Q: What does r2SCAN on HSE06 geometries give for the In–vacancy pair (InSi–VSi) in diamond cubic elemental silicon (charge 0, spin 1/2, about C2h symmetry, nucleus: Si with 3 Si at 2.34 to 2.39 Å and 1 In at 2.86 Å, 3.81 Å from the atom with the most spin, mean of 4 alike) (remark: sensitive to the k-mesh; rough, as it's sensitive to the k-mesh; the isotropic part lacks core polarization)?
A: The isotropic ²⁹Si hyperfine coupling a is -47.6 MHz and the axial ²⁹Si hyperfine coupling b (A∥ = a + 2b) is -6.23 MHz.

Task: estimate the DD-PBE0 on HSE06 geometries result for As on Si's site next to P on Si's site in alpha-quartz SiO2 (space group P3221) (charge -1, spin 1/2, about C1 symmetry, nucleus: Si with 4 O at 1.59 to 1.63 Å, 3.11 Å from the atom with the most spin) (remark: this charge is never the stable one; the isotropic part lacks core polarization).
Answer: isotropic ²⁹Si hyperfine coupling a -13.9 MHz and axial ²⁹Si hyperfine coupling b (A∥ = a + 2b) -1.26 MHz